Computed values

Q: What does hybrid DFT (HSE06) give for the point defect Lu_{Y} in YRuAl11 [C2/m] (substituted fraction x = 1/4)?
A: The density of states within about 0.4 eV of the Fermi energy is 0.346 states/eV per atom.